orthorhombic AlCu6Hf (Pmm2); r2SCAN; imaginary dielectric function ε2 (interband only) at 0.5 eV 73; imaginary dielectric function ε2 (interband only) at 0.75 eV 45; imaginary dielectric function ε2 (interband only) at 1 eV 43; imaginary dielectric function ε2 (interband only) at 1.25 eV 42; imaginary dielectric function ε2 (interband only) at 1.5 eV 29; imaginary dielectric function ε2 (interband only) at 2 eV 20
monoclinic Zn4Sc3Ge4 (C2/m); r2SCAN; imaginary dielectric function ε2 (interband only) at 3 eV 20; imaginary dielectric function ε2 (interband only) at 5 eV 8.8
tetragonal Sn3IrSr (I4mm); r2SCAN; imaginary dielectric function ε2 (interband only) at 3 eV 11; imaginary dielectric function ε2 (interband only) at 5 eV 8.9
SrRu2Ge2 (I4/mmm); r2SCAN; imaginary dielectric function ε2 (interband only) at 0.5 eV 29; imaginary dielectric function ε2 (interband only) at 0.75 eV 43; imaginary dielectric function ε2 (interband only) at 1 eV 27; imaginary dielectric function ε2 (interband only) at 1.25 eV 14; imaginary dielectric function ε2 (interband only) at 1.5 eV 13; imaginary dielectric function ε2 (interband only) at 2 eV 12
monoclinic Pd2La3Sb4 (C2/m); r2SCAN+rVV10; imaginary dielectric function ε2 (interband only) at 0.5 eV 35; imaginary dielectric function ε2 (interband only) at 0.75 eV 34; imaginary dielectric function ε2 (interband only) at 1 eV 28; imaginary dielectric function ε2 (interband only) at 1.25 eV 20; imaginary dielectric function ε2 (interband only) at 1.5 eV 18; imaginary dielectric function ε2 (interband only) at 2 eV 17
hexagonal Nb2BSb (P63/mmc); r2SCAN; imaginary dielectric function ε2 (interband only) at 0.5 eV 46; imaginary dielectric function ε2 (interband only) at 0.75 eV 37; imaginary dielectric function ε2 (interband only) at 1 eV 34; imaginary dielectric function ε2 (interband only) at 1.25 eV 33; imaginary dielectric function ε2 (interband only) at 1.5 eV 31; imaginary dielectric function ε2 (interband only) at 2 eV 17
monoclinic Au3Pd9La (C2/m); r2SCAN; imaginary dielectric function ε2 (interband only) at 0.5 eV 76; imaginary dielectric function ε2 (interband only) at 0.75 eV 50; imaginary dielectric function ε2 (interband only) at 1 eV 36; imaginary dielectric function ε2 (interband only) at 1.25 eV 31; imaginary dielectric function ε2 (interband only) at 1.5 eV 26; imaginary dielectric function ε2 (interband only) at 2 eV 20
hexagonal Zn3PdRh2Zr3 (P-62m); r2SCAN; imaginary dielectric function ε2 (interband only) at 3 eV 15; imaginary dielectric function ε2 (interband only) at 5 eV 8.8
orthorhombic AlPt2MgSr2 (Ibam); r2SCAN; imaginary dielectric function ε2 (interband only) at 0.5 eV 45; imaginary dielectric function ε2 (interband only) at 0.75 eV 28; imaginary dielectric function ε2 (interband only) at 1 eV 20; imaginary dielectric function ε2 (interband only) at 1.25 eV 21; imaginary dielectric function ε2 (interband only) at 1.5 eV 23; imaginary dielectric function ε2 (interband only) at 2 eV 15
Ba2PdAu3Al4 (P-4m2); r2SCAN; imaginary dielectric function ε2 (interband only) at 3 eV 6.0; imaginary dielectric function ε2 (interband only) at 5 eV 5.8
tetragonal GaNiNb4 (P4/mcc); r2SCAN; imaginary dielectric function ε2 (interband only) at 0.5 eV 80; imaginary dielectric function ε2 (interband only) at 0.75 eV 57; imaginary dielectric function ε2 (interband only) at 1 eV 51; imaginary dielectric function ε2 (interband only) at 1.25 eV 48; imaginary dielectric function ε2 (interband only) at 1.5 eV 35; imaginary dielectric function ε2 (interband only) at 2 eV 28
tetragonal Ir3RuLa2P4 (P-4m2); r2SCAN; imaginary dielectric function ε2 (interband only) at 0.5 eV 30; imaginary dielectric function ε2 (interband only) at 0.75 eV 24; imaginary dielectric function ε2 (interband only) at 1 eV 21; imaginary dielectric function ε2 (interband only) at 1.25 eV 18; imaginary dielectric function ε2 (interband only) at 1.5 eV 15; imaginary dielectric function ε2 (interband only) at 2 eV 14